Simulation summary

HF/m-HfO2(-111) adsorption system, fluorinated surface with 18.3 fluorine atoms/nm², molecular adsorption, coverage 0.76 nm⁻² | r²SCAN+rVV10 (remark: the surface is metastable, as it has a lower form; a bond of the surface opens) | surface deformation energy 0.55 eV | E_def(adsorbate) 0.17 eV | adsorbate-slab interaction energy, excluding deformation energies -1.54 eV | nonlocal dispersion contribution to the adsorption energy -0.13 eV | change in zero-point energy upon adsorption 0.08 eV | highest harmonic wavenumber of the adsorbate 2533 cm-1
CH3CH2C(ads) → CH3CHC(ads) + H(ads) on the Ru(10-15) surface | RPBE//rev-vdW-DF2 | activation energy from the adsorbed reactant 0.29 eV
gaseous ZrFCl, name: chlorofluorozirconium | r²SCAN-D4//ωB97X-D3(BJ) (remark: not a one-electron transition, so may not be a spectrum's first strong band) | vertical ionisation energy (VIE) 7.46 eV
β-Si3N4(0001) slab terminated by 6.0 NH2 and 6.0 NH per square nanometer of surface, surface N atom (bonded to H and Si, and to Ta of the adsorbate; donating an H bond to N; 0.1 Å above the adsorbate-free surface's top heavy atom) beside intact adsorbed TaCl5, surface concentration Γ = 0.67 nm⁻² | r²SCAN on r²SCAN+rVV10 geometries (remark: a bond of the surface opens) | Bader effective charge of nitrogen in the ground state -1.72 e | QTAIM charge of N in the presence of the core hole, including the hole's charge -1.45 e
non-crystalline ZrO2, reaction Zr-O + H2 → Zr-H + H-O of one molecule with one Zr-O bond, single reaction site picked for a low TS: breaking bond 2.07 Å, first shell of attacked Zr 6 O, first shell of leaving O 3 Zr, angles to the bond at leaving atom 126° and 129° | PBE0-D3(BJ) on r²SCAN+rVV10 geometries (remark: a learned potential made the glass; the attacked bond doesn't fully break; a higher saddle may lie on the way) | computed E_g(Γ) at the transition state 5.64 eV
an SnS-type monolayer of SnTe, at +4% strain along the armchair axis with the other axis held, in a form with the polar displacement turned along the zigzag axis, on the polar form's lattice | DFT-PBEsol (remark: not checked against measurements) | E_tot w.r.t. the polar form 9.18 meV per 4-atom cell
gas-phase dissociative ionization e⁻ + PtCp(OH) → Pt(OH)⁺ + Cp + 2 e⁻ | B2GP-PLYP-D3(BJ)//ωB97X-D3(BJ) (remark: not checked against measurements) | reaction threshold energy from thermochemistry at 0 K 13.01 eV
low-density non-crystalline InGaZnO4 (mass density 4.75 g/cm³), Ga atom (bonded to 4 O at 1.83 to 1.86 Å) (the lower in coupling of 2 such), quenched sample no. 8, free of defects | DFT-r2SCAN (remark: such values missed their lab check; a learned potential made the glass) | C_Q(⁷¹Ga) -16.8 MHz | η (EFG) 0.38
dissociative electron attachment to gas-phase GeH(NH2)2 yielding H⁻ and Ge(NH2)2 | PBE0-D3(BJ)//ωB97X-D3(BJ) (remark: not checked against measurements) | reaction threshold energy from thermochemistry at 0 K 0.62 eV
SiH(NMe2)3 adsorbed on hydroxylated hexagonal La2O3(0001), with 10.0 OH per nm², coverage 0.83 per nm², intact | r²SCAN+rVV10 (remark: one of several forms of this termination; the surface is metastable, as it has a lower form) | shortest bond from adsorbate H to surface La 2.40 angstrom | shortest bond from adsorbate Si to surface O 1.74 angstrom | shortest O-H···N hydrogen bond length, from surface H to acceptor N 1.99 angstrom | largest change in d(Si–N) from the free to the adsorbed molecule 0.085 angstrom | largest change in d(Si–H) from the free to the adsorbed molecule 0.078 angstrom
amorphous mixed oxide of indium, gallium and zinc in the atomic proportions 3:1:1, O atom (bonded to 2 In, 1 Ga and 1 Zn; 2.62 Å from the defect) at interstitial H (charge +1; as a hydroxyl; nearest metals Ga at 2.5 Å, Zn at 2.6 Å, In at 2.7 Å, In at 2.9 Å and In at 3.1 Å) | DFT-r2SCAN (remark: not checked against measurements; a learned potential made the glass; without the cell's charged background, about 0.2 eV higher per unit of positive charge; with the core hole its sign may differ) | initial-state O 1s core-level binding energy shift relative to the O average in the defect-free film 0.21 eV | defect-induced initial-state shift in the O 1s binding energy of the same atom -0.09 eV
e + MoF2Cl4 → Cl + MoF2Cl3+ + 2e (dissociative ionization, gas phase) | r²SCAN-D4//ωB97X-D3(BJ) (remark: not checked against measurements) | reaction threshold energy from thermochemistry at 0 K 10.94 eV